Computed values

CuTlO2 in No. 166 was studied in PW91, where its volume equals 12.8 Å³ per atom.